Simulation summary

[r²SCAN+D3(BJ)] C6NH6Br3 (P21/m, no. 11), under biaxial strain of -1% in the (001) plane: first-shell H bond distance (max.) = 1.084 angstrom